| Crystal | Space group | Case | Theory | Remark | Result | expt. |
|---|---|---|---|---|---|---|
| trigonal LiNbO$_3$ | - | - | r2SCAN | - | a 5.137 angstrom; lattice parameter c 13.88 angstrom; mass per unit volume 4.642 g/cm3; average nearest-neighbor distance 1.913 angstrom; shortest interatomic distance 1.879 angstrom | a = 5.148 Å (trigonal, single crystal), density = 4.64 g/cm³ (trigonal 3m, single crystal) |
| CuMnO$_2$ | C2/m, #12 | Mg atom occupying a Mn lattice site (Mg$_\text{Mn}$), 1 out of 9 | PBEsol | not the ground state | a 5.415 angstrom; lattice parameter b 2.904 angstrom; lattice parameter c 5.839 angstrom; mean dopant–neighbour distance over the 4 closest atoms 2.037 angstrom; volumetric strain based on volume per atom -1.659 % | - |
| FeNiB$_2$ | I$\bar{4}$m2, #119 | - | PBEsol | - | a 2.925 angstrom; lattice parameter c 14.54 angstrom | - |
| Cd$_4$SSe$_2$Te | P3m1, #156 | - | PBE | - | a 4.413 angstrom; lattice parameter c 14.42 angstrom | - |